{"formula": "Al₄NbPt₅", "sg": "Pmmm, no. 47", "xc": "r2SCAN", "resistivity times mean free path along worst axis [×10⁻¹⁶ Ω m²]": 14.8}
{"formula": "BaLa3Ru", "sg": "Amm2", "xc": "r2SCAN", "resistivity times mean free path along worst axis [×10⁻¹⁶ Ω m²]": 45.1, "spin polarisation of current [%]": -18}